DFT results

Within rev-vdW-DF2, a single H atom adsorbed on monolayer 1T-ZrS$_{2}$ (remark: not checked against measurements) is found to have an adatom binding energy relative to the free atom (negative = bound) of -1.761 eV. an isolated Y adatom on Rh(111) was studied in PBEsol (remark: the same calculation in r2SCAN+rVV10 missed its lab check on metal adatoms), where its adatom binding energy relative to the free atom (negative = bound) equals -6.859 eV. a single Mg adatom on Nb(110) was studied in RPBE (remark: the same calculation in r2SCAN+rVV10 missed its lab check on metal adatoms), where its adatom binding energy relative to the free atom (negative = bound) equals -1.453 eV. Within rev-vdW-DF2, a single Pt adatom on monolayer WS2 under 1.5% of biaxial tension (remark: the same calculation in r2SCAN+rVV10 missed its lab check on metal adatoms) is found to have an adatom binding energy relative to the free atom (negative = bound) of -2.900 eV. one Al adatom on the Ti(0001) surface biaxially compressed by 3% was studied in RPBE (remark: the same calculation in r2SCAN+rVV10 missed its lab check on metal adatoms; the clean slab's structure differs between functionals), where its adatom binding energy relative to the free atom (negative = bound) equals -3.334 eV. Within r²SCAN+rVV10, a single Co adatom on Pt(111) under 3% of biaxial tension (remark: this method missed its lab check on metal adatoms; the slab's magnetism may be an artefact) is found to have an adatom binding energy relative to the free atom (negative = bound) of -4.318 eV. Within rev-vdW-DF2, a single V atom adsorbed on clean TiN(111) with Ti as the outermost layer (remark: the same calculation in r2SCAN+rVV10 missed its lab check on metal adatoms; the program warned about an electronic state) is found to have an adatom binding energy relative to the free atom (negative = bound) of -4.486 eV. a single Ta adatom on Ru(0001) under 1.5% of biaxial tension was studied in r²SCAN+rVV10 (remark: this method missed its lab check on metal adatoms), where its adatom binding energy relative to the free atom (negative = bound) equals -8.174 eV. Within r²SCAN+rVV10, a single Cr atom adsorbed on monolayer 1T-PtSe$_{2}$ (remark: this method missed its lab check on metal adatoms; may depend on the cell and k-mesh) is found to have an adatom binding energy relative to the free atom (negative = bound) of -1.681 eV. an isolated Al atom adsorbed on graphene at +1.5% biaxial strain was studied in rev-vdW-DF2 (remark: the same calculation in r2SCAN+rVV10 missed its lab check on metal adatoms), where its adatom binding energy relative to the free atom (negative = bound) equals -1.227 eV.